Q: What does r2SCAN give for AlBN2 (R3m) (-1% biaxial strain parallel to (0001))?
A: The strain energy Es is 3.493 meV atom⁻¹ and the mean in-plane stress (negative in compression) is -6.382 GPa.

Task: estimate the SevenNet-l3i5 (machine-learned potential) result for Cu2ScGaO4 (P-3m1).
Answer: volume per atom 12 Å³ per atom

Q: What does PBE give for LaLuAl2O6 (P4/mmm)?
A: The effective mass of electrons is 0.53 m_e.

Q: What does r2SCAN+rVV10 give for Sr2CrGeO6 (Fm-3m)?
A: The N(E) within ~0.2 eV of EF is 0.365 states/eV per atom, the spin polarization near the Fermi level is 100 % and the maximum spin magnetic moment on a single atom is 2.118 Bohr magnetons.

Q: What does TPSS give for orthorhombic PtSi (Pnma) (-3.6% biaxial strain parallel to (001))?
A: The N(E) within ~0.2 eV of EF is 0.271 states/eV per atom.

Q: What does PBEsol give for MoAl (Cmmm) ([100] axis strained uniaxially by +3%) (remark: doubtful)?
A: The average band velocity magnitude at EF is 6.059 10⁵ m/s and the strain energy Es is 7.780 meV atom⁻¹.

Q: What does PBEsol give for In3AlGa2P6 (P31m) (-1% biaxial strain in the (0001) plane)?
A: The ε⊥ (normal to the (0001) plane) is 0.497 %.

Q: What does mBJ give for Sc3In3AlN7 (Cm) ((001) in-plane biaxial strain of +3%, no out-of-plane cell relaxation)?
A: The hole effective mass mh* harmonically averaged over directions is 0.916 m_e.

When unstrained FeOCl (Pmmn) is measured, the density is 3.606 g/cm³ (single crystal, X-ray density).
Q: What does rev-vdW-DF2 give for FeOCl (P2/c) ([100] axis strained uniaxially by +1%)?
A: The lattice constant a is 3.384 Å, the length of lattice vector b is 7.770 Å, the lattice constant c is 4.926 Å, the calculated density is 3.718 g cm⁻³, the average distance from each atom to its closest neighbor is 2.052 Å and the shortest center-to-vertex distance in the Cl coordination polyhedron is 2.350 Å.

Q: What does PBEsol give for Ti2V2Si3Ge (Pmm2) ([001] axis strained uniaxially by +1.5%)?
A: The volume per atom is 14 Å³ per atom.

Q: What does optB88-vdW give for Ca3Sr (Pm-3m) (remark: doubtful)?
A: The N(E) within ~0.2 eV of EF is 1.259 states/eV per atom and the average band velocity magnitude at EF is 3.337 10⁵ m/s.

Q: What does PBE+U give for Li2VMo2O8 (P1)?
A: The heat of formation is -2.2 eV atom⁻¹.

Q: What does PBE give for Ca2Si3C (R32)?
A: The heat of formation is -0.1 eV atom⁻¹.

Task: estimate the PBE0@PBE result for Cs2SiF6 (Fm-3m) (lattice fixed to that of Cs2GeF6).
Answer: calculated electronic band gap 10.0 eV

Task: estimate the PBE result for ZnTlGaO4 (R3m) (lattice fixed to that of ZnTlAlO4).
Answer: calculated electronic band gap 0.5 eV

Task: estimate the LDA result for CuCo2AlO4 (C2/m) (pressurized to 12 GPa).
Answer: calculated electronic band gap 0.0 eV